PbCdSnTe3 [Cm] | PBE | ΔHf -0.39 eV atom⁻¹
ordered Ba0.5Ca0.5HfO3 [Pmm2, no. 25] | SevenNet-l3i5 (machine-learned potential) | ΔHf -3.33 eV atom⁻¹
CuFeV2O7 [C2] | PBEsol | ΔHf -1.86 eV atom⁻¹
TaW2N3 [P-6m2, no. 187] | AM05 (remark: doubtful: it includes the strain energy of another functional's geometry) | ΔHf -0.71 eV atom⁻¹
ordered Ta0.5Nb0.5C [R-3m, no. 166] | PBE | ΔHf -0.65 eV atom⁻¹
ScPdZnAl [F-43m] | MACE-MPA-0 (machine-learned potential) | ΔHf -0.66 eV atom⁻¹
ZrNbO4 [P21, no. 4] | MACE-MPA-0 (machine-learned potential) | ΔHf -3.03 eV atom⁻¹
Mn7SnO12 [R-3] | PBE+U | ΔHf -1.90 eV atom⁻¹
SnHfSi2O8 [Cm] | WC (remark: doubtful: it includes the strain energy of another functional's geometry) | ΔHf -2.53 eV atom⁻¹
ZrMoSi4 [P2, no. 3] | PBEsol | ΔHf -0.59 eV atom⁻¹
CdHg5Te6 [C2, no. 5] | LDA | ΔHf -0.15 eV atom⁻¹
ordered In0.5Al0.5N [P3m1, no. 156] | PBE (remark: doubtful: it includes the strain energy of another functional's geometry) | ΔHf -0.49 eV atom⁻¹